Calculated properties

tetragonal La₂BiSbTe₂ (#115), W-on-Bi substitution (W_Bi), substituted fraction x = 1/4; r2SCAN+rVV10 (remark: doubtful: the moment doesn't fit the electron count, so bands are partly filled on this k-mesh); net spin moment of the cell 4.555 μB; largest spin moment on one atom 2.862 μB